Simulation summary

Formula  Symmetry  System  Functional  Pd–Se nearest-neighbour bond length for charge 0 [angstrom]  off-center distance of the Pd dopant, charge state 0 [angstrom]  Pd–Se nearest-neighbour bond length for charge -1 [angstrom]  off-center distance of the Pd dopant, charge state -1 [angstrom]  Pd–Se nearest-neighbour bond length for charge -2 [angstrom]  off-center distance of the Pd dopant, charge state -2 [angstrom]
ordered Mg0.5Zn0.5Se  P-4m2  palladium incorporated on the magnesium sublattice, ordered alloy  r2SCAN+rVV10  2.53  0.05  2.52  0.06  2.44  0.61